DFT results

fluorite-type BaF2(111) surface, film thickness 18.0 Å
functional: HSE06@PBE
calculated energy gap: 8.08 eV
experimental value: bulk BaF2 (Fm-3m): band gap 10.59 eV

In3GaSb4 [R3m]
functional: r2SCAN
a-axis lattice constant: 4.565 Å
lattice parameter c: 44.80 Å

LaTiTaO6(11-20) surface [#149], film thickness 7.9 Å
functional: PBE
VBM depth below vacuum: 6.57 eV

Cd2YBiO4Br2 [Pm]
functional: PBEsol
remark: doubtful: the cell and its end members may not have kept one structure
alloy formation enthalpy from the P21/m parent compounds CdBiO2Br and CdYO2Br: 8.230 meV per atom